DFT results

r²SCAN + T-matrix and Boltzmann transport predicts that Ga_In in wurtzite InN (electrically neutral, 1x10^20 defects/cc) (remark: this method missed its lab check) has a κL (⊥ c, 300 K) of 74.0 W m⁻¹ K⁻¹ and a lattice contribution to the thermal conductivity in the c direction at 300 K of 78.6 W m⁻¹ K⁻¹.
PBE0-D3(BJ) gives the gas-phase reaction SF → S + F (remark: not checked against measurements) a BDE at 298 K of 350.9 kJ mol⁻¹ and a ΔrS(298 K, 1 bar) of 101 J/(mol K).
hybrid DFT (HSE06) predicts that V_Si–F_i in 4H-SiC (4H, q = -1, S = 1, Si(h) site, approx. Cs symmetry) has an integrated spin density summed over all C sites of 1.84 electrons, an integrated spin density summed over all F sites of 0.08 electrons and an integrated spin density summed over all Si sites of 0.08 electrons.
r²SCAN ΔSCF on HSE06 geometries predicts that a Si atom (bonded to 2 O at 1.64 to 1.67 Å and 2 Si at 2.33 to 2.38 Å; 2.4 Å from the defect's centre; 0.8 Å into the Si from the interface) at a Si vacancy (charge -1; spin moment 1 μB; 1.0 Å into the Si from the interface) in a stack of SiO2 film on the Si(110) substrate (remark: atoms' shifts narrowly missed their lab check; one small model of the interface; the mean of any spin-split line; the frozen core made Si's shifts 12% too large in test molecules) has a ΔBE(Si 2p) vs. the interior mean of defect-free Si of 1.39 eV.